tetragonal Nb2Ge in No. 140 was studied in r²SCAN+SOC, where its density of electronic states g(E) within roughly 0.4 eV on either side of the Fermi level equals 0.666 states/eV per atom.
Within HSE06, the S_{i}^{×} defect in monoclinic NiNb2S6 in No. 12 (supercell size: 27 atoms, reference: pure elements) (remark: doubtful: it includes the strain energy of another functional's geometry) is found to have a ΔEf of 1.38 eV.
Within r²SCAN+rVV10, the V_{Cr}^{×} defect in orthorhombic Nb5Cr in No. 65 (Cr-rich limit, 24-atom supercell) (remark: doubtful: it includes the strain energy of another functional's geometry) is found to have a ΔEf of 1.98 eV.
trigonal TaWMo2P4 in No. 156 was studied in PBEsol, where its single-crystal elastic constant C33 equals 496.1 GPa, its single-crystal elastic constant C44 equals 195.8 GPa, its Poisson's ratio (Voigt–Reuss–Hill average) equals 0.249, its longitudinal sound speed in the polycrystalline material equals 6.607 km s⁻¹, its polycrystalline transverse sound velocity equals 3.818 km s⁻¹ and its Debye temperature (elastic) equals 517.7 K.
Within PBEsol, Sb substituting for Ir in NiAs-type IrSn in P63/mmc (8.33% Sb) is found to have a density of electronic states g(E) within roughly 0.4 eV on either side of the Fermi level of 0.506 states/eV per atom.
Within PET-OMat-S (machine-learned potential), a (010) slab of monoclinic ordered Ga0.8Al0.2P0.6Sb0.4 in No. 8 (slab thickness = 8.1 Å) is found to have a surface energy of 0.55 J m-2.
Within PBEsol, the Au_{Sr}^{×} defect in monoclinic SrAu6Ga2 in No. 12 (supercell of 36 atoms) is found to have a density of electronic states g(E) within roughly 0.4 eV on either side of the Fermi level of 0.342 states/eV per atom.
Within PBEsol, a (100) slab of tetragonal AgIn5Sb in No. 107 (slab thickness = 4.9 Å) (remark: doubtful) is found to have a density of electronic states g(E) within roughly 0.2 eV on either side of the Fermi level of 0.364 states/eV per atom.
Within MVS, a (010) slab of fergusonite SmNbO4 (slab thickness = 5.5 Å) is found to have an ionization potential (IP) of 7.19 eV.
Within PBEsol, a neutral Zr vacancy (site 3 of 3) in Hf2Zr5C7 in R-3m (42-atom cell) is found to have a density of electronic states g(E) within roughly 0.4 eV on either side of the Fermi level of 0.279 states/eV per atom.
The V_{Sc}^{×} defect in orthorhombic ScTeS in No. 63 (supercell of 36 atoms) was studied in PBEsol, where its density of electronic states g(E) within roughly 0.4 eV on either side of the Fermi level equals 0.284 states/eV per atom.
A (110) slab of tetragonal LaScPd2 in No. 123 (slab thickness = 7.2 Å) was studied in LDA, where its density of electronic states g(E) within roughly 0.2 eV on either side of the Fermi level equals 0.781 states/eV per atom.